| compound | space group | functional | remark | formation energy [eV atom⁻¹] |
|---|---|---|---|---|
| Sc2S | P63/mmc, No. 194 | PET-MAD-S 1.6 (machine-learned potential) | - | -1.3 |
| W7Ir | Pm-3, No. 200 | HSE06 | doubtful: it includes the strain energy of another functional's geometry | 0.1 |
| LaNiSi2 | R3m, No. 160 | SevenNet-0 (machine-learned potential) | - | -0.7 |
| ZrNbZn6 | P4/mmm, No. 123 | GAM | - | -0.1 |
| RbRhSe2 | R3m, No. 160 | GGA-PBEsol | - | -0.7 |
| MgHfZn | P4/nmm | r²SCAN+SOC | - | -0.1 |
| Cr2Co | Fd-3m, No. 227 | r²SCAN | - | 0.6 |
| ZrCdCu | P-6m2, No. 187 | MACE-MPA-0 (machine-learned potential) | - | -0.1 |
| K2ScSbS4 | P2/m, No. 10 | SevenNet-0+D3(BJ) (machine-learned potential) | - | -1.4 |
| GdAgGa2Al | I-4m2, No. 119 | GGA-PBEsol | - | -0.5 |
| TiWN2 | Pmm2, No. 25 | LDA | - | -1.5 |
| Ti2MoAu | Fm-3m, No. 225 | GGA-PBEsol | - | -0.3 |